## monoclinic BiSrSb [P2$_1$/m]
anisotropic Eliashberg theory in PBEsol results
T$_c$ obtained by solving the anisotropic Eliashberg equations: 1.1 K